First-principles data

gaseous BCl(NMe2), name: chloro(dimethylamido)boron by ωB97M-V//ωB97X-D3(BJ) -> B 2p share of the extra electron's orbital in the relaxed anion 40 %, B 2s share of the extra electron's orbital in the relaxed anion 37 %, Cl 3p share of the extra electron's orbital in the relaxed anion 9 %, share of the extra electron's orbital in the relaxed anion that lies outside the free atoms' occupied shells 8 %, root-mean-square radius of the extra electron's orbital in the relaxed anion 1.8 Å
gaseous B(GeH3)Cl2, name: dichloro(germyl)borane by ωB97M-V//ωB97X-D3(BJ) -> B 2p share of the extra electron's orbital in the relaxed anion 51 %, Cl 3p share of the extra electron's orbital in the relaxed anion 18 %, B 2s share of the extra electron's orbital in the relaxed anion 7 %, H 1s share of the extra electron's orbital in the relaxed anion 7 %, share of the extra electron's orbital in the relaxed anion that lies outside the free atoms' occupied shells 16 %, root-mean-square radius of the extra electron's orbital in the relaxed anion 2.0 Å